Simulation summary

Compound, Symmetry, System, Functional, Remark, Surface energy referenced to the bulk and molecular H2 [J m⁻²]
silicon, P21/m, "(1 1 0) surface, hydrogen-terminated film, 9.7 Å thick", DFT-LDA, doubtful: it includes the strain energy of another functional's geometry, 0.044
tin germanide SnGe3, C2, "(1 0 0) surface, hydrogen-terminated film, 16.7 Å thick", DFT (r2SCAN), -, 0.364
Sn2GeSi, Ama2, "(0 1 0) surface, hydrogen-terminated film, 12.1 Å thick", DFT (PBEsol), doubtful: the cell's symmetry or starting geometry may have kept it from a lower structure, 0.474
SnSiGe2, Pmc21, "(0 1 0) surface, hydrogen-terminated film, 14.2 Å thick", DFT (PBEsol), -, 0.393
SnGe2, Imma, "(110) surface, 9.9 Å film, hydrogen-capped", DFT (r2SCAN), -, 0.366
Sn3GeSi2, Cm, "(0 1 0) surface, hydrogen-terminated film, 4.2 Å thick", DFT (PBEsol), -, 0.298
tin germanide SnGe, P63/mmc, "(10-11) surface, hydrogen-terminated film, 10.9 Å thick", optB88-vdW, doubtful: it includes the strain energy of another functional's geometry, 0.546